Pd3Pt [I4/mmm] (on the lattice of Rh3Pt) was studied in PBEsol, where its electron-phonon resistivity at 300 K equals 9.0 μΩ·cm. Within PBEsol, TiHfC2 [R-3m] (on the lattice of TiVC2) is found to have an electron-phonon resistivity at 300 K of 6.8 μΩ·cm. Within PBEsol, TiNb5N6 [R32] is found to have an electron-phonon resistivity at 300 K of 24.5 μΩ·cm. Within PBEsol, BaCa [Cmmm] (on the lattice of BaSr) is found to have an electron-phonon resistivity at 300 K of 58.9 μΩ·cm. Within PBEsol, Ir2Ag [I4/mmm] is found to have an electron-phonon resistivity at 300 K of 11.7 μΩ·cm. Within r²SCAN, Ti4WRu [P4/mmm] (remark: doubtful) is found to have an electron-phonon resistivity at 300 K of 95.7 μΩ·cm. Within r²SCAN, VTa3Nb2C3 [P3m1] is found to have an electron-phonon resistivity at 300 K of 24.4 μΩ·cm. BaPdGa3 [I4mm] was studied in PBEsol, where its electron-phonon resistivity at 300 K equals 23.4 μΩ·cm.